We ran hybrid DFT (HSE06) on Pd₃NiGe₂ (Ibam, orthorhombic) and found that its calculated VBM–CBM gap is 0.00 eV.

We ran r²SCAN+rVV10 on TcHgCs₂Cl₆ (R3̄m, rhombohedral) and found that its calculated VBM–CBM gap is 1.40 eV.

We ran hybrid DFT (HSE06) on BaAuBi (P-6m2) and found that its calculated VBM–CBM gap is 0.00 eV.

When ZrPaN₃ (C2/m, monoclinic) is calculated with hybrid DFT (HSE06), the calculated VBM–CBM gap is 2.24 eV.